DFT results

At the r2SCAN level, Na5NiO4 [Pmn21] shows a maximum spin magnetic moment on a single atom of 1.870 μ_B.
According to PBE+U, NaMnMo2O8 [C2/c] has a maximum spin magnetic moment on a single atom of 3.880 μ_B.
According to r2SCAN, an isolated sheet of CdMnCl4 (+2.4% biaxial strain in its plane) has a maximum spin magnetic moment on a single atom of 4.533 μ_B.
According to r2SCAN, ScNi2F8 [I-42m] has a maximum spin magnetic moment on a single atom of 2.020 μ_B.
According to PBEsol+SOC, BaMnS3 [P63/mmc] (spins ferromagnetic) has a maximum spin magnetic moment on a single atom of 2.752 μ_B.
At the HSEsol level, MgCuO2 [P-6m2] shows a maximum spin magnetic moment on a single atom of 0.772 μ_B.
According to PBE+U, Gd2FeNi3 [P63/mmc] has a maximum spin magnetic moment on a single atom of 7.040 μ_B.
According to PBE+U, CdMnZnS3 [Imm2] (+1.5% biaxial strain in the (001) plane) has a maximum spin magnetic moment on a single atom of 4.478 μ_B.
According to PBEsol, Mn3SSe2 [C2/m] (+4.5% biaxial strain in the (010) plane, other dimensions held) has a maximum spin magnetic moment on a single atom of 4.177 μ_B, a strain-induced change in total energy of 35.47 meV atom⁻¹ and an average in-plane stress (tensile positive) of 6.681 GPa.
At the HSE06 level, TiBr2 [Fm-3m] shows a maximum spin magnetic moment on a single atom of 1.747 μ_B.
According to LDA, Ag2CoSnO4 [C2/m] (spins alternating (010) planes) has a maximum spin magnetic moment on a single atom of 2.582 μ_B.
According to PBEsol, MnAl [Pm-3m] (on the lattice of MnPt) has a maximum spin magnetic moment on a single atom of 2.618 μ_B. In experiments on unstrained MnAl (τ, P4/mmm), the ordered moment is 1.94 μB (for Mn).